Calculated properties

Within r2SCAN+rVV10, the reaction SiHCl3(g) → SiCl3* + H* (dissociative adsorption) at facing atoms of two dimer rows (bare Si and bare Si) on clean Si(001)-(2×1) surface (2.36 nm² supercell) (remark: a bare dimer is flat rather than buckled in some state) is found to have a length of the new Si-Si bond in the product of 2.34 Å and a length of the new H-Si bond in the product of 1.49 Å.